Simulation summary

1. Rb2KUTe4 (space group P2/m): r2SCAN+rVV10 shifted to the HSE06 gap refractive index at 589 nm in a direction 51° from the a axis 2.28, refractive index at 589 nm for light polarized along b 2.41, refractive index (589 nm, 34° from c) 3.14
2. Ac(CN2)F (space group Cmcm): r²SCAN effective mass of holes in the b direction 0.61 m_0, mh* (∥ c) 0.79 m_0, a-axis hole effective mass 2.6 m_0